First-principles data

At the r²SCAN level, GaAs with 25% AlAs, doped with 10^18.55 cm⁻³ Be, grown at 400 °C with anion share 0.5 shows a log10 of the p-type carrier density in 1/cm³ of 18.54 and a chemical-potential supersaturation of -0.275 eV.
At the r2SCAN level, Cu6GaAl [P4/mmm] shows a ρ of 8.22 g/cm^3, an energy relative to the most stable decomposition products of 9 meV per atom, a cohesive energy per atom of 3.87 eV per atom and a density of states at the Fermi level of 0.30 per eV per atom.
According to r2SCAN, the cesium copper chloride CsCu2Cl3 [Cmcm] has a net magnetization of 0.00 μB per atom.
According to band alignment in G0W0 (on r²SCAN's bands), CsAs4O6Cl(0001) surface [P6/mmm] has a G0W0 ionization potential of 8.00 eV and a G0W0 electron affinity of the most stable surface of 2.31 eV.
According to the study of a defect in HSE06 (on r²SCAN+rVV10's structures), H_{i} in lead hafnium selenide PbHfSe3 [Pnma] has a HSE06 donor ionization energy of 0.45 eV, a defect acceptor charge transition level (CTL) relative to EV from the HSE06 hybrid functional of 1.12 eV and a deepest defect energy level above the VBM or below the CBM, whichever is closer (DFT-HSE06) of 0.45 eV.
According to r²SCAN+rVV10, the indium aluminum fluoride InAlF6 [R-3] has a formation energy per atom of -3.37 eV per atom.
At the r2SCAN level, TlSbO2 [Cc] shows a net magnetization of 0.00 μB per atom.
According to r2SCAN, HfNF(001) surface [P2_1/m] has an ionisation energy of 5.77 eV.
At the r2SCAN level, the nickel zinc phosphide NiZnP [Pnma] shows a formation energy per atom of -0.28 eV per atom.
At the r2SCAN level, intermetallic TbCoSn2 [Cmcm] shows a V/N of 21.9 Å^3/atom.
According to r²SCAN, GaP doped to 10^16.95 cm⁻³ with magnesium, grown at 845 °C in 10^0 bar of hydrogen with the anion chemical potential a fraction 0.75 of the way from the anion-poor to the anion-rich limit, and subsequently annealed at 550 °C has a log10 of the p-type carrier density in 1/cm³ of 16.93, an acceptor ionization energy of 0.0392 eV and a chemical-potential supersaturation of -0.779 eV.
At the r2SCAN level, the yttrium fluoride YF3 [P6_3/m] shows a ρ of 4.54 g/cm^3 and a cohesive energy per atom of 6.16 eV per atom. Measurements on YF3 (Pnma) find a cohesive energy of 6.14 eV per atom (heats of formation). Measurements on YF3 (orthorhombic YF3 type, Pnma) find a density of 5.069 g/cm³ (X-ray density, X-ray diffraction).
At the HSE06 level, ReO3F [Cmc2_1] shows a computed smallest valence-to-conduction band separation at the same k-point of 3.66 eV.
At the HSE06 level, Mg2P2Se6 [R-3] shows a computed smallest valence-to-conduction band separation at the same k-point of 3.01 eV.
At the r²SCAN+rVV10 level, the titanium aluminum nitride Ti3Al2N2 [R-3m] shows a computed bandgap of 0.00 eV.
According to r²SCAN+rVV10, Ru2Ce3B2N3 [I4/mmm] has a largest local moment of 0.70 μB, a saturation magnetisation μ_0M_s of 0.23 T, an abs((N_↑ − N_↓)/(N_↑ + N_↓)) at EF of 60 % and an energy by which FM order is favored over the best competing order of 10 meV per magnetic atom.
According to r2SCAN, B20 GaPt has a ρ of 14.77 g/cm^3, an energy relative to the most stable decomposition products of 32 meV per atom, a cohesive energy per atom of 4.94 eV per atom and a density of states at the Fermi level of 0.21 per eV per atom.
At the r²SCAN+rVV10 level, the thorium platinum tin germanide Th2PtSn2Ge [Imm2] (NM calculation) shows a ρ of 10.72 g/cm^3, a cohesive energy per atom of 5.73 eV per atom and a density of states at the Fermi level of 0.194 per eV per atom.
According to r2SCAN, the potassium sulfide K2S [Fm-3m] has a formation energy per atom of -1.26 eV per atom. As measured, K2S (Fm-3m) has a formation enthalpy of -380.7 kJ/mol (298 K).
At the the study of a defect (r²SCAN, against HSE06's band edges) level, H_{i} in copper aluminum rhodium oxide Cu2AlRhO4 [R-3m] shows a formation energy of the defect with the Fermi level at mid-gap, under growth conditions that favour it of 1.75 eV and a defect formation energy of interstitial hydrogen in the +1 charge state for EF at the top of the valence band of 0.38 eV.
According to r2SCAN, the barium bismuth nickel oxide Ba2BiNiO6 [Fm-3m] has a net magnetization of 0.00 μB per atom.
At the r2SCAN level, La2RuZnPb [Pmc21] shows a formation energy per atom of -0.45 eV per atom.
At the r²SCAN+rVV10 level, B1 PbTe shows a net magnetization of 0.00 μB per atom.
According to r²SCAN+rVV10, the magnesium gallium tantalum oxide Mg2GaTaO6 [R3] has a V/N of 10.3 Å^3/atom.
At the PBEsol level, AlN: AlN with 1 C, 2 Sc and 1 H added, and 2 Al and 1 N removed, in charge state +1, structure 5f4126 shows an energy relative to the initial configuration of -0.85 eV.
At the r2SCAN level, La2ScInO6 [R3] shows a computed smallest valence-to-conduction band separation at the same k-point of 5.00 eV.
According to r2SCAN, intermetallic MgPt2 [Pnma] has a formation energy per atom of -0.70 eV per atom.
According to r²SCAN ΔSCF with a full core hole, HO–Si(CH2)–O–Si–CCH dimers at +2% strain has an O 1s chemical shift of 0.32 eV and a shift in 2p binding energy of the Si atom on the right of 1.43 eV.
At the r2SCAN level, CaHPO4 [Cc] shows a net magnetization of 0.00 μB per atom.
According to PBE, intermetallic BaY4In5(001) surface [P4/mmm] has a work function φ of 2.01 eV.
At the r²SCAN level, CuAlS2 grown at 950 °C (anion share 1, Cu share 1) with Zn at a doping level of 10^18.5 cm⁻³ shows a log10 concentration at the solubility limit (at./cm³) of 21.20 and a chemical-potential supersaturation of -0.677 eV.
According to r2SCAN, the lithium calcium cadmium oxide Li4CaCdO4 [P2/m] has a formation energy per atom of -2.08 eV per atom.